{"formula": "Mo0.25W0.75Te2/PbI2 van der Waals heterostructure", "xc": "r²SCAN+rVV10", "binding energy [meV/Å²]": 11.6, "spacing [Å]": 3.87, "interface dipole [eV]": 0.0229}